Calculated properties

Q: What does LDA give for bcc Cu (remark: doubtful)?
A: The energy relative to the face-centred cubic (fcc) structure is 37.11 meV per atom.

Q: What does PET-OMat-S (machine-learned potential) give for orthorhombic NbGe2 (Fddd)?
A: The mean atomic volume is 16.6 A^3/atom.

Q: What does HSE06 give for trigonal VMoSi2C4 (P3m1) (at 4 GPa) (remark: without LO-TO splitting)?
A: The highest-frequency Γ mode without LO–TO splitting is 838 cm-1.

Q: What does PBEsol give for RbNaMgO2 (C2/c) (at 20 GPa)?
A: The mean atomic volume is 12.7 A^3/atom.

Task: estimate the r2SCAN result for monoclinic Ga3Al2N4As (Cm).
Answer: ΔEf -0.77 eV atom⁻¹

Task: estimate the PET-OMAD-S (machine-learned potential) result for SrCaHf2N4 (P4mm).
Answer: mean atomic volume 15.9 A^3/atom

Task: estimate the PET-OMAD-S (machine-learned potential) result for ZrVCu2Ge4 (P4mm).
Answer: mean atomic volume 14.9 A^3/atom

Task: estimate the rev-vdW-DF2 result for MoTe3S8 (R-3m) (remark: doubtful: it includes the strain energy of another functional's geometry).
Answer: ΔEf -0.17 eV atom⁻¹

Q: What does HSE06 give for orthorhombic PtB (Pnma)?
A: The calculated electronic band gap is 0.00 eV.

Task: estimate the PBEsol result for monoclinic Ba3Sr2CaF6 (C2/m).
Answer: mean atomic volume 26.8 A^3/atom

Task: estimate the HSE12 result for CsKBr2 (R-3m) (at 3 GPa).
Answer: calculated electronic band gap 6.21 eV

Q: What does PET-OMAD-S (machine-learned potential) give for tetragonal KNa2PO4 (I-42m)?
A: The mean atomic volume is 14.0 A^3/atom.